aminated monoclinic HfO2(001) (bridging NH2: 3.8 nm⁻², bridging OH: 3.8 nm⁻²), surface Hf atom (bonded to 6 O and N, and to F of the adsorbate; 1.4 Å below the adsorbate-free surface's top heavy atom) beside reacted XeF2 (split into Xe (with no bond to the surface) and 2 × F (on Hf)), θ = 0.95 nm⁻² | r²SCAN+rVV10 (remark: the surface is metastable, as it has a lower form; other products may be lower) | Hf-O bond length (min) 2.05 Å | longest Hf–O bond length 2.41 Å | bonded Hf–N distance 2.40 Å | hafnium–fluorine bond distance to the adsorbate 2.01 Å
initially bare Cu(100), after adsorbing 7.9 S per nm², removal of one surface atom as Cu(g), 1.01 nm² cell | rev-vdW-DF2//r²SCAN+rVV10 (remark: not checked against measurements; an upper bound) | E_removal (easiest site found, any ligands from the surface) 4.24 eV
Hf0.5Zr0.5O2 (polar orthorhombic Pca2₁) doped with Ca on 6.25% of the cation sublattice and charge-balanced by vacancies on 3.12% of O sites, ε_xx = ε_yy = -2% referred to the polar phase's (001) plane, this phase's own lowest-energy orientation, one SQS realization, Hf15Zr15Ca2O62 | r²SCAN+rVV10 (remark: not checked against measurements) | smallest pseudocubic lattice constant 4.944 Å | pseudocubic lattice parameter b_pc, with a_pc ≤ b_pc ≤ c_pc 5.152 Å | long-axis lattice parameter of the pseudocubic cell 5.285 Å
surface reaction CH3OH_ads → CH3O_ads + H_ads on tetragonal MoSi2(110) terminated by both Mo and Si atoms | harmonic transition-state theory on r²SCAN+rVV10//rev-vdW-DF2 (remark: the same calculation in rev-vdW-DF2 missed its lab check on barriers) | log₁₀ of the forward rate constant k_f (s⁻¹) at 200 °C 3.5 | log₁₀ of the forward rate constant k_f (s⁻¹) at 300 °C 5.1 | log₁₀ of the forward rate constant k_f (s⁻¹) at 400 °C 6.2 | log10 of the reverse reaction rate per site in s⁻¹ at unit coverages and 300 °C 0.9 | log₁₀ of the surface reaction probability per collision from the gas phase at 300 °C -3.2
amorphous 1:3:2 indium-gallium-zinc oxide, H atom (neighbours Zn at 1.61 Å (which has 3 O), Ga at 1.79 Å (4 O); nearest O at 2.38 and 2.39 Å) at an O vacancy holding two H (charge 0; as two H on metals; the missing O was bonded to 1 Ga and 3 Zn; nearest metals Zn at 1.7 Å, Zn at 2.0 Å, Ga at 2.3 Å, Zn at 2.9 Å and Ga at 3.2 Å) | HSE06 on r²SCAN geometries (remark: such values missed their lab check, which had only other elements; a learned potential made the glass) | quadrupolar coupling C_Q(²H) 0.058 MHz | EFG asymmetry parameter η 0.51
amorphous SiO2 with 4.1 OH/nm², band of the wag of CH2 bonded to two C (mixed with the C-C stretch of CH bonded to two C and Ru; bend of CH bonded to two C and Ru; one mode per cell) at the reacting site before the step O-H* + O-Ru(EtCp)* → (O)2Ru* + EtCpH (earlier: Ru(EtCp)(dmpd) binds at O-H and loses dmpd as Hdmpd; dmpd = 2,4-dimethylpentadienyl), 1.5 nm² per periodic cell | r²SCAN+rVV10 (remark: not checked against measurements; one small patch, and a learned potential made the glass) | infrared band strength per cell for out-of-plane polarisation 0.0 km/mol
reaction MoCp(CO)2(NO)* → MoCp(CO)(NO)* + CO* on Mo(321) precovered with 10.8 H per nm², slab cell with a surface area of 1.67 nm² | harmonic transition-state theory on optB88-vdW//rev-vdW-DF2 (remark: the same calculation in rev-vdW-DF2 missed its lab check on clean surfaces' barriers; may be too fast, as any rise to the separated fragments isn't counted) | log10 of the reactive sticking coefficient at 300 °C, neglecting site blocking by the layer 0.0
hafnium zirconate (HfZrO4) in Pc, monoclinic, pair made of a substitutional Al impurity at the Hf site and a substitutional W impurity at the Hf site, polar orthorhombic phase, Hf and Zr in alternate (001) planes, charge -2, spin 3/2, about C1 symmetry, nucleus: Zr with 7 O at 2.04 to 2.24 Å, 3.39 Å from the atom with the most spin | r²SCAN on HSE06 geometries | Voronoi spin population of the atom 0.012 electrons
gallium monoarsenide (GaAs) in F-43m, cubic, interstitial O at the core of the 30° Shockley partial dislocation with As core atoms, Burgers vector 1/6⟨112⟩, line along ⟨110⟩, glide plane (111), core structure: glide set, with its core atoms paired along the line, one defect per 16.0 Å of line | r2SCAN (remark: this method missed its lab check in Si) | dislocation binding energy of the defect with charge 0, positive if attractive 0.81 eV | dislocation binding energy of the defect with charge -2, positive if attractive 1.73 eV
Ga2O3 in the amorphous state, O atom (bonded to 3 Ga; 3.41 Å from the defect) at an O vacancy holding one H (charge -1; as H on metal; the missing O was bonded to 3 Ga; nearest metals Ga at 1.4 Å, Ga at 1.5 Å, Ga at 2.6 Å, Ga at 2.8 Å and Ga at 3.4 Å) | LAK on r²SCAN geometries (remark: such values missed their lab check; a learned potential made the glass; the structure isn't a minimum in HSE06; metals trap two of the electrons) | NQCC C_Q for ¹⁷O 5.83 MHz
iridium monosilicide (IrSi) in Pnma, orthorhombic, Mg diffusing by the vacancy mechanism, substitutional on the Si site, paired with a Si vacancy, b < a < c setting | r2SCAN | net atomic charge of Mg from Bader analysis, lowest-energy state 1.60 e | m_Mg, lowest-energy state 0 Bohr magnetons | relaxation volume in the lowest-energy state 0.3 Å³ | shortest Mg-Ir distance in the lowest-energy state 2.57 Å | shortest Mg-Si distance in the lowest-energy state 2.67 Å
amorphous indium zinc oxide with an atomic In:Zn ratio of 1:3, O atom (bonded to 1 In and 3 Zn; to 1 In and 4 Zn without the defect; 2.58 Å from the defect) at an O vacancy (charge 0; the missing O was bonded to 2 In and 1 Zn; nearest metals Zn at 1.2 Å, In at 1.9 Å, In at 2.1 Å, Zn at 3.2 Å and Zn at 3.4 Å) | r2SCAN (remark: such values missed their lab check; a learned potential made the glass) | NQCC C_Q for ¹⁷O -1.84 MHz | EFG asymmetry parameter η 0.48
Mg and Ge co-doped wurtzite AlN (4.17% and 4.17% of cation sites, respectively), σ = 0, Al44Mg2Ge2N48 SQS (one configuration), homogeneous P reversal, wurtzite → h-BN-like → inverted wurtzite | LDA (remark: the same calculation in r2SCAN+rVV10 missed its lab check; real films switch at far lower fields) | E_c,int from the path's maximum slope, forward direction 28.8 MV/cm | backward-switching intrinsic E_c, from the steepest gradient of the energy–polarization path 28.8 MV/cm
•N≡Ga3 dangling bond with an added F, near the interface of Si3N4 on polar-face GaN, 1.1 Å inside GaN from interface 2, Si3N4/GaN on the (000-1) N face | HISS (remark: one site in one model; the site was built around H, so may be tight; a lower structure may be missing; the passivant doesn't stay bonded at the defect; the defect moves or rebonds away from this site; its depth differs with its charge; not checked against measurements) | passivation reaction energy E_r (products minus reactants) using F2 molecules as the reference, with the Fermi level halfway between the GaN band edges -2.60 eV | defect passivation reaction energy from HF evolving 1/2 H2, exothermic negative, E_F at midgap of GaN 0.44 eV
monoclinic zirconium(IV) oxide in P2_1/c, monoclinic, substitutional Ag impurity at the Zr site, net charge +1 e | r2SCAN (remark: such values missed their lab check; metastable, as the same atoms form a lower defect; the ground state's spin is unsure) | O 1s initial-state CLS (binding-energy scale, perfect-crystal reference) of one atom at a distance of 3.5 Å from the defect centre 0.19 eV | O 1s initial-state CLS (binding-energy scale, perfect-crystal reference) of one atom at a distance of 3.7 Å from the defect centre 0.21 eV | O 1s initial-state CLS (binding-energy scale, perfect-crystal reference) of one atom at a distance of 4.3 Å from the defect centre 0.41 eV
short-circuited TiN(111)/Hf0.5Zr0.5O2(001)/TiN(111) capacitor with a polar Pca2_1 film and Ti-terminated electrodes, 8 cation planes thick, ordered alloy, rock-salt TiN strained to fit the film, abrupt single-domain model, polarization counted from cubic fluorite, with 1 O added for each outermost cation at its top interface, polarized toward the top interface | RPBE on r²SCAN+rVV10 geometries (remark: not checked against measurements; a band edge is near the Fermi level in r2SCAN+rVV10, so carriers may spill into the film; electrons in the film probably pin an interface's barrier; the reference film became distorted at an interface) | top-interface n-type SBH change from its stoichiometric value -0.05 eV